Simulation summary

According to revTPSS, L12 AgPt3 (Pm-3m) (remark: doubtful: it includes the strain energy of another functional's geometry) has an energy of mixing from Pt and Ag in the Fm-3m structure of 23.94 meV/atom.

According to PBEsol, AgPt (P4/mmm) (remark: doubtful: the cell and its end members may not have kept one structure) has an energy of mixing from Pt and Ag in the Fm-3m structure of 61.86 meV/atom.